With HISS, we obtain for interstitial-type O defect near the boundary of non-crystalline HfO2 on non-crystalline InGaZn4O7 (1.2 Å into the amorphous HfO2 from interface 1, bonded to 2 O at charge +2, bonded to 2 Hf + 1 Zn at charge -2) (remark: one site in one model; the defect moves or rebonds away from this site; its depth differs with its charge; the same calculation in HSE06 missed its lab check) a defect level (+2/0) above E_V of a-InGaZn4O7 of 1.43 eV.
Calculations on Ge_Zn with added H near the a-Al2O3/a-InGaZn4O7 interface (2.3 Å into the amorphous InGaZn4O7 from interface 1) with HISS (remark: one site in one model; one charge is only metastable; the glass itself may hold the carrier; includes a wider rearrangement of the stack; its depth differs with its charge; the same calculation in HSE06 missed its lab check) yield a defect level (+3/+2) above E_V of a-InGaZn4O7 of 3.65 eV.